| Compound | Space group | System | Method | Remark | Result | observed |
|---|---|---|---|---|---|---|
| Sc6Sn2S | P-3m1 | - | SCAN | - | density of electronic states g(E) within roughly 0.4 eV on either side of the Fermi level 1.013 states/eV per atom | - |
| intermetallic Fe4Pt2Pd2Ni | C2/m | (100)-oriented surface, slab thickness = 10.7 Å | r2SCAN meta-GGA | - | density of electronic states g(E) within roughly 0.2 eV on either side of the Fermi level 0.666 states/eV per atom; degree of spin polarisation around E_F -54.81 %; maximum local spin moment 3.318 Bohr magnetons | - |
| sodium yttrium chloride (Na3YCl6) | R-3 | - | HSE06 hybrid DFT | - | direction-averaged hole mass m_h (harmonic mean) 3.253 m0 | - |
| La2AuAl6Ge4 | R-3m | - | r2SCAN meta-GGA | - | a 4.260 Å; lattice parameter c 53.21 Å | - |
| magnesium cadmium iodide (MgCdI4) | R-3m | Al incorporated on the Cd sublattice, on 1 of 4 sublattice sites | DSH | doubtful: the k-mesh, or the interpolation on it, may be too coarse | computed E_gap (HOMO-LUMO) 0.000 eV; net μ_spin per cell 0.500 Bohr magnetons; maximum local spin moment 0.164 Bohr magnetons | - |
| sodium palladium hydride (Na2PdH6) | Fm-3m | - | DFT (PBEsol) | - | lowest zone-center optical phonon frequency (negative if imaginary) 141.3 cm⁻¹ | - |
| LaZnIn | P31m | Ga substituting for Zn (next to 3 In and 6 La), 1 in 9 | vdW-DF3-opt1 | doubtful: it includes the strain energy of another functional's geometry | substitution energy E_sub -0.5 eV | - |
| intermetallic Ru2Pt3 | R-3m | - | DFT (PBEsol) | - | lowest zone-center optical phonon frequency (negative if imaginary) 52.77 cm⁻¹ | - |
| Fe2Co2Ni | I4mm | - | PET-OMat-S (machine-learned potential) | - | G_Hill 50.81 GPa; Young's modulus E in the Hill approximation 137.1 GPa; elastic stiffness c11 272.0 GPa; elastic stiffness c12 56.58 GPa; elastic stiffness c13 124.9 GPa; elastic stiffness c33 207.2 GPa | - |
| Sn4Ge6SiC | Cm | - | r2SCAN meta-GGA | - | D_calc 5.482 g/cm3; average nearest-neighbor distance ⟨d_NN⟩ 2.313 Å; a 7.073 Å; cell parameter along the b axis 12.24 Å; lattice parameter c 7.068 Å; ∠(a, c) of the conventional cell 109.7 degrees | - |
| barium gold silicide (BaAu2Si) | I41/amd | - | SevenNet-0 (machine-learned potential) | - | V/N 30 Å³/atom | - |
| RbGeVCl6 | P312 | (11-20)-oriented surface, slab thickness = 6.5 Å | DFT (PBEsol) | - | surface energy per unit area 0.1 J/m² | - |
| zinc hafnium nitride (ZnHfN2) | I-42d | neutral vacant N site, supercell of 32 atoms | r2SCAN+rVV10 | - | computed largest gap near E_F 1.181 eV; computed E_gap (HOMO-LUMO) 0.230 eV | - |
| intermetallic Ti4Fe | I4/m | (100)-oriented surface, slab thickness = 3.5 Å | HSE06 hybrid DFT | doubtful: it includes the strain energy of another functional's geometry | surface energy per unit area 2.4 J/m² | - |
| TiGeO4 | I-4m2 | - | rigid-ion Morse (force field) | - | V/N 11 Å³/atom | - |
| uranium bismuth telluride (UBiTe) | P4/nmm | (100)-oriented surface, slab thickness = 10.9 Å | HSE06 hybrid DFT | doubtful | work function 4.3 eV | - |
| rubidium niobium sulfide (RbNbS3) | Cmc21 | (110)-oriented surface, slab thickness = 12.2 Å | DFT-LDA | doubtful: it includes the strain energy of another functional's geometry | surface energy per unit area 0.2 J/m² | - |
| Ga4GeSb2Te | I-42m | (100)-oriented surface, slab thickness = 15.1 Å | r2SCAN+SOC | doubtful: it includes the strain energy of another functional's geometry | surface energy per unit area 0.8 J/m² | - |
| B20 NiSi | P213 | Ge incorporated on the Si sublattice, on 1 of 16 sublattice sites | r2SCAN meta-GGA | - | density of electronic states g(E) within roughly 0.4 eV on either side of the Fermi level 0.335 states/eV per atom | - |
| Ti6C2O | P42/mnm | (001)-oriented surface, slab thickness = 4.6 Å | HSE06 hybrid DFT | doubtful: it includes the strain energy of another functional's geometry | surface energy per unit area 3.3 J/m² | - |
| scandium vanadium oxide (ScVO4) | C2/c | In incorporated on the vanadium sublattice, on 1 of 4 sublattice sites | DFT (PBEsol) | - | net μ_spin per cell 2 Bohr magnetons; maximum local spin moment 0.525 Bohr magnetons | - |
| intermetallic CaZnSn | Pnma | (001)-oriented surface, slab thickness = 7.9 Å | r2SCAN meta-GGA | - | surface energy per unit area 0.9 J/m² | - |
| wurtzite-stannite Cu2ZnGeS4 | Pmn21 | B substituting for Ge, 1 in 4 | DFT (PBEsol) | - | computed largest gap near E_F 0.745 eV; computed E_gap (HOMO-LUMO) 0.000 eV | undoped Cu2ZnGeS4 (wurtz-stannite, Pmn21): band gap = 2.25 eV (direct) |
| In4Ga2AlP7 | R3m | - | HSE06 hybrid DFT | - | computed largest gap near E_F 1.576 eV; computed E_gap (HOMO-LUMO) 1.576 eV | - |